First-principles data

triclinic Na2Mn(SO4)F2 [P-1] by r2SCAN meta-GGA → E_f -2.23 eV per atom
hexagonal LuMgCd [P63/mmc] by r2SCAN meta-GGA → E_f -0.20 eV per atom
trigonal Sr2MgH6 [P-3m1] by r2SCANh → E_f -0.55 eV per atom
PrZnGa [P-6m2] by r2SCAN meta-GGA → E_f -0.62 eV per atom
tetragonal Tl3MnI5 [I4/mcm] by r2SCAN+U → E_f -0.78 eV per atom
hexagonal K2CdSn [P63/mmc] by r2SCAN meta-GGA → E_f -0.26 eV per atom
rhombohedral LiMn2RuO6 [R3] by r2SCAN meta-GGA → E_f -1.82 eV per atom
trigonal NaCaAlF6 [P321] by r2SCAN meta-GGA → E_f -3.83 eV per atom